{"formula": "dissociation of adsorbed CH4 into adsorbed CH3 and H on the Al/Ni-terminated NiAl(110) surface", "xc": "harmonic transition-state theory on optB88-vdW//rev-vdW-DF2", "remark": "the same calculation in rev-vdW-DF2 missed its lab check on barriers", "log10(k_1/s⁻¹), forward step, T = 200 °C": -3.4, "log10(k_1/s⁻¹), forward step, T = 300 °C": -1.0, "log10(k_1/s⁻¹), forward step, T = 400 °C": 0.8, "300 °C reverse rate constant per site at unit coverages, log10(k/s⁻¹)": 7.1, "log10 of the reactive uptake coefficient per gas-surface collision at T = 300 °C": -12.4}
{"formula": "(111) facet of Al3Sc, Al/Sc-terminated, with adsorbed AlCl", "case": "1.16 nm² cell", "xc": "r2SCAN+rVV10//rev-vdW-DF2", "remark": "not checked against measurements", "E_ads per adsorbate at 0.9 nm⁻² (average, negative = bound) [eV]": -2.52, "E_ads per adsorbate at 10.3 nm⁻² (average, negative = bound) [eV]": -2.42}
{"formula": "amorphous-phase Si2N2O", "case": "reaction Si-O + HBr → Si-Br + H-O of one molecule with one Si-O bond, lowest found in a search over such bonds", "xc": "r2SCAN+rVV10", "remark": "this method missed its lab check on reaction energies; a learned potential made the glass; the attacked bond doesn't fully break", "energy of the product minus that of the free molecule plus the empty glass [eV]": -0.16}
{"formula": "reaction Ru(Me-amd)2* → Ru(CH3NC(CH3)NCH2)(Me-amd)* + H* on Ru(0001)", "case": "Me-amd: N,N'-dimethylacetamidinate", "xc": "RPBE//rev-vdW-DF2", "remark": "this method puts whole depositions too far uphill", "ΔE of reaction with adsorbates at infinite separation [eV]": -0.28}